Calculated properties

compound, symmetry, system, theory, remark, result
barium lanthanum silver fluoride Ba2LaAgF8, I4/mmm, -, DFT (r2SCAN), -, magnetic moment 0.0 μ_B/atom
Li3ScIn4, R-3m, -, DFT (r2SCAN), -, ρ 5.40 g/cc; energy above the convex hull of competing phases 30 meV atom⁻¹; cohesive energy per atom 2.69 eV atom⁻¹; density of states at the Fermi energy 0.35 per eV per atom
nickel palladium silicide Ni3PdSi4, P21/m, -, "r2SCAN, from the Fermi surface", -, direction-averaged plasma frequency 5.00 eV
CuCdMn2O6, C2/m, -, r2SCAN+U, -, G-modulus 53 GPa; Young's modulus E 137 GPa
brownmillerite Sr2In2O5, Ima2, -, "an independent-particle absorption spectrum (r2SCAN, shifted to HSE06's gap)", 1.08 eV above the gap, photon energy at α = 1 × 10⁴ cm⁻¹ 3.39 eV
tetragonal BaO4W, -, -, DD-r2SCANH with spin-orbit coupling, -, "bandgap difference (lowest direct − fundamental, DD-r2SCANH) 0.06 eV"
tetragonal Al2S3, -, (001) facet, DFT (r2SCAN), -, ionisation energy 6.0 eV
Ag3ZrTe4, P-43m, -, "r2SCAN, harmonic", -, "lowest zone-center optical phonon frequency from r2SCAN (imaginary modes shown as negative) 35 cm⁻¹; ω_max(Γ) (r2SCAN, no LO-TO splitting) 218 cm⁻¹; r2SCAN frequency of the softest cell-doubling mode (imaginary shown as negative) 17 cm⁻¹; largest-magnitude imaginary frequency in the r2SCAN phonon spectrum (shown as negative, 0 if none) 0 cm⁻¹; maximum phonon wavenumber at the r2SCAN level 218 cm⁻¹; r2SCAN phonon frequency averaged over all modes 103 cm⁻¹"